Simulation summary

1. Pt3Ge (space group I4/mcm), (101) surface: r²SCAN work function φ 5.3 eV
2. K4CdP2 (space group R-3m): r²SCAN modulus of elasticity in shear 9 GPa, Young's modulus of elasticity 22 GPa
3. tetragonal Ti<sub>4</sub>MnSb<sub>2</sub> (space group I4/mcm): r2SCAN+DMFT at 600 K with a fixed double counting, paramagnetic PM-state E<sub>gap</sub> (DMFT) 0.0 eV, DMFT mass enhancement 1.29, electronic specific heat coefficient γ per formula unit from dynamical mean-field theory 24.2 mJ/(mol K²), max. local √⟨m_z²⟩ (DMFT) 2.03 μB, largest long-lived local moment along one axis in paramagnetic DMFT 0.34 μB
4. orthorhombic Ti<sub>3</sub>Sn<sub>7</sub>O<sub>20</sub> (space group Cmmm): r²SCAN atomic volume 12 Å3/atom